DFT results

OFR2 gives RuAu (P4/nmm, no. 129) (remark: doubtful: it includes the strain energy of another functional's geometry) a formation enthalpy of 0.17 eV/atom.
SCAN gives TaPt (R-3m, no. 166) (remark: doubtful: it includes the strain energy of another functional's geometry) a formation enthalpy of -0.44 eV/atom.
r²SCAN+SOC gives TiRhPtIn (I-4m2, no. 119) a formation enthalpy of -0.79 eV/atom.
r²SCAN gives Zr2TaNb5O12 (P1, no. 1) a formation enthalpy of -2.88 eV/atom.
r²SCAN+SOC predicts that Ti2TaSn (Ama2, no. 40) has a formation enthalpy of -0.23 eV/atom.
GGA-PBEsol predicts that Ca2AlN4 (I4/mmm, no. 139) has a formation enthalpy of -0.09 eV/atom.
optB88-vdW predicts that GeSi4C4Sn (P3m1, no. 156) (remark: doubtful: it includes the strain energy of another functional's geometry) has a formation enthalpy of 0.27 eV/atom.
r²SCAN gives CdLu2SiO6 (R-3) a formation enthalpy of -2.96 eV/atom.
PBEsol+D3(BJ) gives CuAgHgSnS4 (I-4, no. 82) a formation enthalpy of -0.35 eV/atom.
PET-OMAD-S (machine-learned potential) gives InGa2 (Fd-3m, no. 227) a formation enthalpy of 0.05 eV/atom.
r²SCAN predicts that RbSrH2F (P4/mmm, no. 123) has a formation enthalpy of -1.51 eV/atom.
PET-OMAD-S (machine-learned potential) gives K2Au2ICl3 (Cm) a formation enthalpy of -0.97 eV/atom.
r²SCAN gives Mo4ZnAlC2 (P-6m2, no. 187) a formation enthalpy of -0.12 eV/atom.
DFT-LDA predicts that Ag2Pt3Zn (P4/mmm, no. 123) has a formation enthalpy of -0.17 eV/atom.
MS0 gives InB3As2Sb2 (P-4m2) a formation enthalpy of 0.26 eV/atom.
r²SCAN predicts that LiCd2InTe2Se2 (Fmm2, no. 42) has a formation enthalpy of -0.78 eV/atom.
PET-OMat-S (machine-learned potential) gives Rb2K2CdSb2 (R-3m, no. 166) a formation enthalpy of -0.42 eV/atom.
MS2 predicts that Hf2GaSi3 (R-3m, no. 166) (remark: doubtful: it includes the strain energy of another functional's geometry) has a formation enthalpy of -0.06 eV/atom.
PET-OMat-S (machine-learned potential) gives Ba2MgS3 (P-3m1) a formation enthalpy of -1.74 eV/atom.
r²SCAN predicts that Cu3VSSe3 (R3m) has a formation enthalpy of -0.62 eV/atom.
r²SCAN gives defect chalcopyrite ZnAl2Te4 a formation enthalpy of -0.58 eV/atom.
GGA-PBEsol gives LiZrPtIn (F-43m, no. 216) a formation enthalpy of -0.79 eV/atom.
r²SCAN gives Hf2V2C3N (Pmmm) a formation enthalpy of -0.93 eV/atom.
DFT-LDA predicts that Ti5WC3 (P3m1, no. 156) (remark: doubtful: it includes the strain energy of another functional's geometry) has a formation enthalpy of -0.62 eV/atom.